DFT results

- W (tungsten) (space group Im-3m, cubic), Cu substituting for W at a ⟨100⟩ edge dislocation, slip vector ⟨100⟩ on (011), line sense along ⟨011⟩, one defect per 8.9 Å of dislocation length: PBEsol shortest bond length of Cu at the dislocation core 2.50 Å, Löwdin charge on Cu at the dislocation core 0.66 e, lowest-energy site to core center distance 1.7 Å, percentage excess in Voronoi volume at its preferred site in the pristine core -5.7 %